At the HSE06 level, beta-SnSe shows a calculated band gap of 0.53 eV. When SnSe (orthorhombic distorted rocksalt) is measured, the band gap is 0.9 eV. According to r2SCAN+rVV10, orthorhombic LaAcN2 [Pna21, orthorhombic] has a magnetic moment of 0.00 μB/atom.